Computed values

Mg/Hf co-substituted wurtzite-type AlN with cation fractions x_Mg = 25% and x_Hf = 25% and the dopants fully segregated to every second cation plane normal to [0001], stress: 0, cell: Al24Mg12Hf12N48, polarization switching: homogeneous, path: via layered hexagonal by r2SCAN+rVV10 → average displacement of the anions with respect to the cations 1.147 angstrom, mean effective charge of an anion over its switching displacement -2.96 e
antimony-doped diamond (Fd-3m, 1.56% of C sites substituted, 2.8×10²¹ cm⁻³), periodic dopants in charge state q = 0, undoped lattice parameters from r2SCAN, w/o SOC by TASK on r2SCAN geometries (remark: the same calculation in HSE06 missed its lab check) → calculated ΔEg on doping (host-like band edges) -0.330 eV
B diffusion along the coincidence interface of Rh(111) with N-terminated wurtzite AlN(000-1), matched at 4:3 surface cells, rotated by 30°, AlN strained by -0.1% and -0.1% by PBEsol (remark: the same calculation in r2SCAN missed its lab check; an idealized interface) → migration activation energy Em of the B interstitial along [-101] 1.23 eV, migration activation energy Em of the B interstitial along [1-21] 1.23 eV
isolated slab with 6 metal-atom layers built from bulk antipolar Pbca Hf0.5Zr0.5O2 in the (100) orientation, 3 H2O adsorbed on each side of the slab per 27 Å² cell, Hf and Zr on alternating planes, indexed to a 10.0 × 5.2 × 5.1 Å bulk cell by r2SCAN+rVV10 (remark: not checked against measurements; the bare film is only metastable; some molecules are loosely bound and turn easily; sensitive to the arrangement of H) → IE shift vs. bare film (from bulk Ev, avg. of both faces) -1.33 eV
α-cristobalite SiO2(101) (4.9 single Si–OH per nm²) modified with HCl at 2.5 nm⁻², recoil ejection of H3O from the surface, outward-normal kick to the whole H3O, not covalently bound, O 0.99 Å below the topmost atom, 1.63 nm² surface cell at 0 K by r²SCAN → average length of the O-H bonds within the group before the kick 1.03 angstrom, H-Cl distance at its nearest contact with the surface (before the kick) 1.75 Å, total Bader charge of the group before recoil 0.71 e, Bader charge on the kicked O atom before the kick -1.40 e
EtOH adsorbed on bare diamond(100), with symmetric dimers (2×1), coverage 0.99 per nm², intact by RPBE-D3//r2SCAN+rVV10 (remark: the same calculation in r2SCAN+rVV10 missed its lab check; at best metastable, as a reacted form is lower in r2SCAN+rVV10) → adsorbate binding energy Eb (more negative = stronger binding) -0.30 eV
Al(N(CH3)2)3 adsorbed on Al-terminated D023-ZrAl3(110) by detailed balance with unit sticking on RPBE//rev-vdW-DF2 (remark: the same calculation in rev-vdW-DF2 missed its lab check on binding energies) → log10(k_des/s⁻¹) at 200 °C 8.1, log10(k_des/s⁻¹) at 300 °C 10.1, log10(k_des/s⁻¹) at 400 °C 11.5
SiCl3OCH3 adsorbed on Si-terminated ZrSi2(021) (axes c < a < b) by detailed balance with unit sticking on optB88-vdW//rev-vdW-DF2 (remark: the same calculation in rev-vdW-DF2 missed its lab check on binding energies; an adsorbed state has a lower form, perhaps behind a barrier) → log10(k_des/s⁻¹) at 200 °C 11.4, log10(k_des/s⁻¹) at 300 °C 12.3, log10(k_des/s⁻¹) at 400 °C 12.8
GaN(0001), with OH on three in four of the top Ga atoms and H2O on the rest, after adsorbing 1.9 HF per nm², 1.05 nm² cell by r2SCAN+rVV10 (remark: a rebuilt layer, which a real surface needn't reach; from a provisional projection; the polar slab has an unscreened field; the starting surface has a lower form) → mean ICOHP per H-N bond, added H with 1 N neighbors -9.26 eV, mean hydrogen–nitrogen bond order (ICOBI) for added hydrogen bound to 1 N 0.85
Si on Al's site near the interface of amorphous Al2O3 on amorphous SiO2, 4.9 Å into the amorphous Al2O3 from interface 2, at a site bonded to 5 O by r²SCAN (remark: one site in one model; one charge is only metastable; the glass itself may hold the carrier; includes a wider rearrangement of the stack; the same calculation in HSE06 missed its lab check) → ε(+2/+1) − E_VBM, a-Al2O3 -0.65 eV
SiCl4 on PF3-covered, Si-terminated CoSi2(111) (PF3 coverage 1.8 nm⁻²), in-plane cell area 1.12 nm² by r2SCAN+rVV10//rev-vdW-DF2 (remark: the same calculation in rev-vdW-DF2 missed its lab check on clean surfaces) → adsorption energy ΔE_ads (exothermic negative) -0.51 eV, coverage-induced change in adsorption energy from the clean surface (positive if weaker) -0.09 eV
monoclinic ZrO2 (P2_1/c, #14), complex of Cl incorporated on the O sublattice and Nb incorporated on the Zr sublattice (ClO–NbZr), ground-state configuration in each charge state by r²SCAN (remark: the supercell may bias an open shell's anisotropy; not checked against measurements) → lowest principal value of the elastic dipole tensor for q = -1, EF = E_VBM (positive = expansive) 0.3 eV, intermediate principal component of the defect elastic dipole in charge state -1, Fermi energy at the valence-band maximum, positive for a defect that expands the host 7.5 eV, highest principal component of the elastic dipole tensor, P_max (charge state -1, Fermi level at the valence band maximum, positive for expansion of the host) 16.6 eV
cubic Mo (Im-3m, #229), brittle cleavage on a (100) plane containing an interstitial fluorine layer, 1 F per 4 primitive in-plane unit cells (planar density 2.52 × 10¹⁴ cm⁻²), electrically neutral cell, fracture plane between layers initially 1.58 Å apart by r2SCAN+rVV10 on r2SCAN geometries (remark: not checked against measurements; r2SCAN probably overstates the clean faces' magnetism) → change in relaxed ideal work of fracture per F atom (energy at the new surface minus that in the bulk, negative if embrittling) -5.97 eV, relaxed (W_sep − W_sep,pure)/W_sep,pure -32.2 %, relaxed W_sep (total for the two surfaces) 5.08 J/m^2
NH2/NH-terminated a-Si3N4, reconstructed, then dosed with HCl at 6.9 nm⁻², recoil ejection of SiCl2 from the surface, T = 0 K, supercell area 1.16 nm², one trajectory following a 28.07 eV outward normal recoil of the whole SiCl2 species, with its Si atom 4.09 Å deeper than the topmost atom and 2 Si–N bonds to the surface by r2SCAN molecular dynamics (remark: a learned potential made the glass) → potential energy gained by the system at time 7.3 fs 1.91 eV, potential energy gained by the system at time 14.65 fs 4.62 eV, potential energy gained by the system at time 22.08 fs 7.05 eV, potential energy gained by the system at time 31.04 fs 9.43 eV, potential energy gained by the system at time 40.45 fs 11.07 eV, potential energy gained by the system at time 50.54 fs 12.48 eV
unpassivated GaAs(110) surface, reaction NH3 → NH2* + H* (dissociative adsorption), A = 1.35 nm² per surface cell by ωB97M-V//r2SCAN+rVV10 (remark: r2SCAN+rVV10 missed its lab check on barriers) → Ea from the adsorbed state 2.25 eV, ΔE‡ measured from the infinitely separated reactants 0.92 eV, energy barrier of the reverse step 0.73 eV
AlHF2 adsorbed on the (10-11) facet of Ni2Al3 with Al as the terminating layer by optB88-vdW//rev-vdW-DF2 (remark: the same calculation in rev-vdW-DF2 missed its lab check) → adsorption energy ΔE_ads (exothermic negative) -2.43 eV, formation energy w.r.t. Al(s) + HF(g) + H2(g) -4.92 eV